Computed values

Na2S in Pnma | r²SCAN | energy of formation: -1.24 eV/atom; vs lab value: Na2S (Fm-3m): formation enthalpy -366.1 kJ/mol (298 K)
Hg2(OH)F3·H2O in Pm | r²SCAN+D4 | density: 6.72 g/cm³ | energy above competing phases: 76 meV/atom
KNa2Sb in Fm-3m | r²SCAN | net moment: 0.00 μB/atom
KNaSO4 in P3 | r²SCAN | density: 2.71 g/cm³ | energy above competing phases: 8 meV/atom | cohesive energy: 4.32 eV/atom